First-principles data

formula & symmetry & theory & elastic constant (C11) [GPa] & elastic constant (C12) [GPa] & elastic constant (C13) [GPa] & elastic constant (C22) [GPa] & elastic constant (C23) [GPa] & elastic constant (C33) [GPa] \\
\hline
ZnSb2 & P21/c & r2SCAN+rVV10 & 73.3 & 36.2 & 31.7 & 82.8 & 20.2 & 88.7 \\
orthorhombic YAsS & Pnma & r2SCAN & 169 & 38.4 & 40.0 & 182 & 57.4 & 170 \\